DFT results

* formation of cyclo[C(CH3)(Si)CHCHCHCH]* and Cl* from cyclo[C(CH3)(SiCl)CHCHCHCH]* on the Si termination of PtSi(011) (lattice constants b < a < c): RPBE//rev-vdW-DF2 (remark: not checked against measurements; the surface itself rearranges) ΔE_rxn (species adsorbed separately) -0.48 eV
* reaction Al(CH3CH(CH2)CH3)3Cl* + TiCl3* → Al(CH3CH(CH2)CH3)2Cl* + Ti(CH3CH(CH2)CH3)Cl3* on Al-terminated γ-TiAl(110): harmonic transition-state theory on r2SCAN+rVV10//rev-vdW-DF2 (remark: the same calculation in rev-vdW-DF2 missed its lab check on barriers; the energy of spin polarization is rev-vdW-DF2's; the slab's lower magnetic state isn't used) log10 of the forward rate coefficient in s⁻¹ per surface site at 200 °C, for unit coverages of the reactants 5.6, log10 of the forward rate coefficient in s⁻¹ per surface site at 300 °C, for unit coverages of the reactants 6.8, log10 of the forward rate coefficient in s⁻¹ per surface site at 400 °C, for unit coverages of the reactants 7.6
* the gas-phase reaction TeF2 + NH3 → TeF(NH2) + HF: PBE0-D3(BJ) (remark: not checked against measurements) 298 K reaction enthalpy -14.9 kJ/mol, reaction entropy ΔSr (298 K, 1 bar) -6 J/(mol K)
* interstitial H in amorphous In-Ga-Zn oxide (In:Ga:Zn = 3:2:1), 174-atom sample no. 6: HSE06 (relaxed in HSE06) + transition-state theory with r2SCAN prefactors (remark: a learned potential made the glass; the activation energy is too high, to judge by measurements) log D (base 10, D in cm²/s) for the +1 charge state at 100 °C -18.1, log D (base 10, D in cm²/s) for the +1 charge state at 200 °C -14.6, log D (base 10, D in cm²/s) for the +1 charge state at 300 °C -12.3, log D (base 10, D in cm²/s) for the +1 charge state at 400 °C -10.7
* gas-phase reaction GaCl3(SMe2) → GaCl3 + Me2S: a collision-limit estimate on ωB97M(2)//PBE0-D3(BJ) (remark: not checked against measurements) maximum possible log10 k∞ at 200 °C, k∞ in s⁻¹ 5.7, maximum possible log10 k∞ at 300 °C, k∞ in s⁻¹ 7.8, maximum possible log10 k∞ at 400 °C, k∞ in s⁻¹ 9.3
* bare monoclinic HfO2(-111), N atom (bonded to 2 C and Si, and to Hf of the surface; one of 2 alike) of intact adsorbed SiMe2(NMe2)2, coverage 0.76 per nm²: HSE06 ΔSCF on r2SCAN+rVV10 geometries (remark: not checked against measurements; at best metastable, as a reacted form is lower) ΔBE(N 1s) relative to N bonded to 2 C and 1 Si in Me2Si(NMe2)2(g) 0.92 eV
* gaseous Sb(OH), name: hydroxoantimony: ωB97M-V without VV10//ωB97X-D3(BJ) (remark: not checked against measurements) isotropic static electronic polarizability 7.19 Å3
* TiO2 anatase, (100) film at -0.5% biaxial strain, space group Imma, the ideal anatase cell's axes, single domain at 0 K and fixed strain: LDA (remark: the same calculation in r2SCAN+rVV10 missed its lab check) isotropic average of the static dielectric tensor 44.1, total (electronic + ionic) out-of-plane dielectric constant 56.5, static relative permittivity along the a axis 56.5, total (electronic + ionic) dielectric constant along b 49.0, static relative permittivity along the c axis 26.9
* rutile SnO2 (P42/mnm), Pt on Sn's site, charge 0, atom: O with 1 Pt at 2.03 Å and 2 Sn at 2.07 Å, 2.0 Å from the defect: r2SCAN ΔSCF (remark: such values missed their lab check) O 1s core-level binding energy shift from the defect-free crystal 0.07 eV, initial-state contribution to the O 1s core-level shift relative to the perfect crystal 0.33 eV, core-hole screening component of the oxygen 1s XPS chemical shift vs. the defect-free crystal -0.26 eV
* a-InGaZnO (In:Ga:Zn = 3:1:2), Ga atom (bonded to 4 O at 1.83 to 1.89 Å) (the lower in coupling of 2 such), defect-free, quenched sample 5: r2SCAN with semicore states (remark: such values missed their lab check; a learned potential made the glass) ⁷¹Ga quadrupole coupling constant (C_Q) 16.5 MHz
* clean TiN(100), reaction MoCl5 → MoCl4* + Cl* at a full inhibitor layer of ethanol (bound by EtOH → C2H5O* + ½ H2; 6.7 per nm²), less one molecule per cell,, 1.78 nm² cell, gas at 10 Pa: transition-state theory on optB88-vdW//r2SCAN+rVV10 (remark: not checked against measurements; a product has no bond to the surface, and might desorb; from a constrained structure, not a true saddle; its electronic state is in doubt; the product can fall back, so it assumes a further step that takes 1 s; with estimated vibrations) log10 of the site-normalised net rate (s⁻¹) at 250 °C, parallel reactions not considered -3.9, log10 of the site-normalised net rate (s⁻¹) at 400 °C, parallel reactions not considered -2.9, log10 of the site-normalised net rate (s⁻¹) at 550 °C, parallel reactions not considered -3.2
* 1L-MoS2 after adsorption of 11.5 Cl/nm², reaction Cl(g) → Cl(surface), 1.40 nm² cell: RPBE//r2SCAN+rVV10 (remark: not checked against measurements; a rebuilt layer, which a real surface needn't reach) coverage-averaged reaction energy, 0 → this coverage -0.97 eV
* Ba2Mg17 intermetallic (#166), r2SCAN structure: LAK ballistic conductance per unit area across the (0001) plane 0.371 ×10¹⁵ S/m², ballistic conductance per unit area across the (10-10) plane 0.326 ×10¹⁵ S/m², ballistic conductance per unit area across the (11-20) plane 0.324 ×10¹⁵ S/m², ballistic conductance per unit area across the (10-11) plane 0.337 ×10¹⁵ S/m²
* gas-phase electron-impact dissociative ionization e + ZrClBr3 → ZrBr3⁺ + Cl + 2e: CCSD(T)//ωB97X-D3(BJ) (remark: not checked against measurements) 0 K thermochemical threshold energy 12.57 eV
* surface of amorphous Al2O3, initially clean, with HCl adsorbed at an areal density of 0.9 nm⁻², reaction HCl(g) → HCl(surface, split or whole), 1.11 nm² cell: HSE06//r2SCAN+rVV10 (remark: not checked against measurements; a rebuilt layer, which a real surface needn't reach; one patch of a glass that a learned potential made) coverage-averaged reaction energy, 0 → this coverage -2.33 eV
* clean (001) facet of m-WO3, etch step HF(g) → F (on 1 W) + H (on 1 O) (HF splitting its H-F bond, starting over W and O), 1.08 nm² cell: ωB97M-V//r2SCAN+rVV10 (remark: not checked against measurements) barrier height measured from the adsorbed state 0.58 eV, transition-state energy relative to the separated reactants -0.15 eV, reverse barrier 0.40 eV